Calculated properties

1. lone Ag atom adsorbed on Cl-covered Si(100)-2×1 (two Cl per dimer, one on each Si atom): transition-state theory on r2SCAN+rVV10 (remark: this method missed its lab check on barriers; may depend on the cell and k-mesh) site-to-site jump frequency per path along the second-easiest direction at 25 °C 4.5 s⁻¹, site-to-site jump frequency per path along the second-easiest direction at 100 °C 820 s⁻¹, site-to-site jump frequency per path along the second-easiest direction at 250 °C 310000 s⁻¹, site-to-site jump frequency per path along the second-easiest direction at 400 °C 8.4e+06 s⁻¹
2. a single Co adatom on Cu(110): transition-state theory on RPBE with r2SCAN+rVV10's prefactor (remark: the same calculation in r2SCAN+rVV10 missed its lab check on barriers) site-to-site jump frequency per path along the second-easiest direction at 25 °C 5e-10 s⁻¹, site-to-site jump frequency per path along the second-easiest direction at 100 °C 1.3e-05 s⁻¹, site-to-site jump frequency per path along the second-easiest direction at 250 °C 1.3 s⁻¹, site-to-site jump frequency per path along the second-easiest direction at 400 °C 810 s⁻¹
3. single Ir adatom on W(110)-(2×1)-O with 0.5 ML of O in threefold hollow sites: transition-state theory on r2SCAN+rVV10 (remark: this method missed its lab check on barriers; the prefactor is assumed, and may be tenfold off) site-to-site jump frequency per path along the second-easiest direction at 25 °C 5.7e-32 s⁻¹, site-to-site jump frequency per path along the second-easiest direction at 100 °C 3.2e-23 s⁻¹, site-to-site jump frequency per path along the second-easiest direction at 250 °C 2.9e-13 s⁻¹, site-to-site jump frequency per path along the second-easiest direction at 400 °C 9.8e-08 s⁻¹
4. one nitrogen atom adsorbed on the bare (001) face of β-phase Mo2N: transition-state theory on rev-vdW-DF2 (remark: the same calculation in r2SCAN+rVV10 missed its lab check on barriers) site-to-site jump frequency per path along the second-easiest direction at 25 °C 1.9e-27 s⁻¹, site-to-site jump frequency per path along the second-easiest direction at 100 °C 1.6e-19 s⁻¹, site-to-site jump frequency per path along the second-easiest direction at 250 °C 1.6e-10 s⁻¹, site-to-site jump frequency per path along the second-easiest direction at 400 °C 1.6e-05 s⁻¹
5. a single Ti adatom on bare GaN(10-10): transition-state theory on rev-vdW-DF2 with r2SCAN+rVV10's prefactor (remark: the same calculation in r2SCAN+rVV10 missed its lab check on barriers; the adatom is metastable, as it's lower once it enters or rearranges the surface; assumes that the spin changes freely along the path) site-to-site jump frequency per path along the second-easiest direction at 25 °C 2.1e-42 s⁻¹, site-to-site jump frequency per path along the second-easiest direction at 100 °C 2.5e-31 s⁻¹, site-to-site jump frequency per path along the second-easiest direction at 250 °C 1e-18 s⁻¹, site-to-site jump frequency per path along the second-easiest direction at 400 °C 1e-11 s⁻¹
6. single Cu adatom on the Rh(110) surface: transition-state theory on PBEsol (remark: the same calculation in r2SCAN+rVV10 missed its lab check on barriers) site-to-site jump frequency per path along the second-easiest direction at 25 °C 2.7e-10 s⁻¹, site-to-site jump frequency per path along the second-easiest direction at 100 °C 7.5e-06 s⁻¹, site-to-site jump frequency per path along the second-easiest direction at 250 °C 0.88 s⁻¹, site-to-site jump frequency per path along the second-easiest direction at 400 °C 560 s⁻¹
7. a single Ru adatom on Ru(10-10): transition-state theory on RPBE with PBEsol's prefactor (remark: the same calculation in r2SCAN+rVV10 missed its lab check on barriers; functionals disagree on its spin; the slab's magnetism may be an artefact) site-to-site jump frequency per path along the second-easiest direction at 25 °C 1.3e-06 s⁻¹, site-to-site jump frequency per path along the second-easiest direction at 100 °C 0.0058 s⁻¹, site-to-site jump frequency per path along the second-easiest direction at 250 °C 83 s⁻¹, site-to-site jump frequency per path along the second-easiest direction at 400 °C 17000 s⁻¹
8. individual copper atom on otherwise adsorbate-free NiSi(010) (Pnma indexing, smallest lattice constant b): transition-state theory on r2SCAN+rVV10 (remark: this method missed its lab check on barriers; the adatom is metastable, as it's lower once it enters or rearranges the surface; the thin slab distorts; the surface is metastable, as it has a lower form) site-to-site jump frequency per path along the second-easiest direction at 25 °C 5.8e-11 s⁻¹, site-to-site jump frequency per path along the second-easiest direction at 100 °C 2.3e-06 s⁻¹, site-to-site jump frequency per path along the second-easiest direction at 250 °C 0.42 s⁻¹, site-to-site jump frequency per path along the second-easiest direction at 400 °C 340 s⁻¹
9. single Au adatom on bare α-quartz SiO2(0001), closed by siloxane bridges: transition-state theory on r2SCAN+rVV10 (remark: this method missed its lab check on barriers; the prefactor is assumed, and may be tenfold off; only a scale, as the barrier is under 3 kT) site-to-site jump frequency per path along the second-easiest direction at 25 °C 4.9e+11 s⁻¹, site-to-site jump frequency per path along the second-easiest direction at 100 °C 1e+12 s⁻¹, site-to-site jump frequency per path along the second-easiest direction at 250 °C 2.6e+12 s⁻¹, site-to-site jump frequency per path along the second-easiest direction at 400 °C 4.6e+12 s⁻¹
10. single F adatom on the Mo(110) surface: transition-state theory on RPBE with r2SCAN+rVV10's prefactor (remark: the same calculation in r2SCAN+rVV10 missed its lab check on barriers) site-to-site jump frequency per path along the second-easiest direction at 25 °C 1.1e+08 s⁻¹, site-to-site jump frequency per path along the second-easiest direction at 100 °C 9.5e+08 s⁻¹, site-to-site jump frequency per path along the second-easiest direction at 250 °C 1.1e+10 s⁻¹, site-to-site jump frequency per path along the second-easiest direction at 400 °C 4.3e+10 s⁻¹
11. a single Cu adatom on bare InP(110): transition-state theory on HSE06//r2SCAN+rVV10 with r2SCAN+rVV10's prefactor (remark: the same calculation in r2SCAN+rVV10 missed its lab check on barriers) site-to-site jump frequency per path along the second-easiest direction at 25 °C 2.9 s⁻¹, site-to-site jump frequency per path along the second-easiest direction at 100 °C 690 s⁻¹, site-to-site jump frequency per path along the second-easiest direction at 250 °C 350000 s⁻¹, site-to-site jump frequency per path along the second-easiest direction at 400 °C 1.1e+07 s⁻¹
12. individual Rh atom on an uncovered AlN(10-10) substrate: transition-state theory on r2SCAN+rVV10 (remark: this method missed its lab check on barriers) site-to-site jump frequency per path along the second-easiest direction at 25 °C 2.1e-07 s⁻¹, site-to-site jump frequency per path along the second-easiest direction at 100 °C 0.0014 s⁻¹, site-to-site jump frequency per path along the second-easiest direction at 250 °C 33 s⁻¹, site-to-site jump frequency per path along the second-easiest direction at 400 °C 8700 s⁻¹
13. single Pt adatom on clean tetragonal W2N(001) (β-Mo2N structure): transition-state theory on r2SCAN+rVV10 with rev-vdW-DF2's prefactor (remark: this method missed its lab check on barriers; the slab's magnetism may be an artefact; the surface is metastable, as it has a lower form) site-to-site jump frequency per path along the second-easiest direction at 25 °C 7.7e-18 s⁻¹, site-to-site jump frequency per path along the second-easiest direction at 100 °C 6.7e-12 s⁻¹, site-to-site jump frequency per path along the second-easiest direction at 250 °C 3.9e-05 s⁻¹, site-to-site jump frequency per path along the second-easiest direction at 400 °C 0.22 s⁻¹
14. single Rh adatom on the Ir(110) surface: transition-state theory on PBEsol (remark: the same calculation in r2SCAN+rVV10 missed its lab check on barriers) site-to-site jump frequency per path along the second-easiest direction at 25 °C 9.4e-16 s⁻¹, site-to-site jump frequency per path along the second-easiest direction at 100 °C 2.7e-10 s⁻¹, site-to-site jump frequency per path along the second-easiest direction at 250 °C 0.00044 s⁻¹, site-to-site jump frequency per path along the second-easiest direction at 400 °C 1.2 s⁻¹
15. a single Cu adatom on bare RuO2(110): transition-state theory on RPBE with rev-vdW-DF2's prefactor (remark: the same calculation in r2SCAN+rVV10 missed its lab check on barriers; the slab's magnetism may be an artefact) site-to-site jump frequency per path along the second-easiest direction at 25 °C 3.4 s⁻¹, site-to-site jump frequency per path along the second-easiest direction at 100 °C 960 s⁻¹, site-to-site jump frequency per path along the second-easiest direction at 250 °C 600000 s⁻¹, site-to-site jump frequency per path along the second-easiest direction at 400 °C 2.1e+07 s⁻¹
16. adsorbed Cl monomer on clean TaN(100) (cubic, distorted): transition-state theory on RPBE with rev-vdW-DF2's prefactor (remark: the same calculation in r2SCAN+rVV10 missed its lab check on barriers; the program warned about an electronic state; a soft, vacancy-free slab, unlike the real crystal) site-to-site jump frequency per path along the second-easiest direction at 25 °C 340 s⁻¹, site-to-site jump frequency per path along the second-easiest direction at 100 °C 32000 s⁻¹, site-to-site jump frequency per path along the second-easiest direction at 250 °C 5.7e+06 s⁻¹, site-to-site jump frequency per path along the second-easiest direction at 400 °C 1e+08 s⁻¹
17. single Ir adatom on the Co(10-10) surface: transition-state theory on RPBE (remark: the same calculation in r2SCAN+rVV10 missed its lab check on barriers) site-to-site jump frequency per path along the second-easiest direction at 25 °C 5.9e-08 s⁻¹, site-to-site jump frequency per path along the second-easiest direction at 100 °C 0.00046 s⁻¹, site-to-site jump frequency per path along the second-easiest direction at 250 °C 13 s⁻¹, site-to-site jump frequency per path along the second-easiest direction at 400 °C 3600 s⁻¹
18. individual Cu atom on an uncovered GaAs(110) substrate: transition-state theory on rev-vdW-DF2 with r2SCAN+rVV10's prefactor (remark: the same calculation in r2SCAN+rVV10 missed its lab check on barriers; the adatom is metastable, as it's lower once it enters or rearranges the surface) site-to-site jump frequency per path along the second-easiest direction at 25 °C 0.019 s⁻¹, site-to-site jump frequency per path along the second-easiest direction at 100 °C 12 s⁻¹, site-to-site jump frequency per path along the second-easiest direction at 250 °C 18000 s⁻¹, site-to-site jump frequency per path along the second-easiest direction at 400 °C 1e+06 s⁻¹
19. single Ti atom adsorbed on a two-monolayer pseudomorphic Ti film on Ta(110): transition-state theory on PBEsol (remark: not checked against measurements; the added element's arrangement is assumed) site-to-site jump frequency per path along the second-easiest direction at 25 °C 2.3e+09 s⁻¹, site-to-site jump frequency per path along the second-easiest direction at 100 °C 7.9e+09 s⁻¹, site-to-site jump frequency per path along the second-easiest direction at 250 °C 3.2e+10 s⁻¹